Simulation summary

[r2SCAN meta-GGA] GeRuO3 in Cmc21: maximum atomic magnetic moment μ_max = 0.91 Bohr magnetons, magnetization = 0.10 T, unsigned degree of spin polarisation at E_F = 67 %, FM stabilisation energy against the most favourable competing order = 4 meV per magnetic atom